freestanding (010)-oriented HfO2 thin film 6 cation layers thick, cut from the ferroelectric orthorhombic Pca2_1 phase, polar axis [001], HF-covered surfaces (1 HF/26 Å² each) by r2SCAN+rVV10 (remark: not checked against measurements; the bare film is only metastable; sensitive to the arrangement of H) => change in ionisation energy from the bare film (from the bulk band edge, mean of both faces) 0.44 eV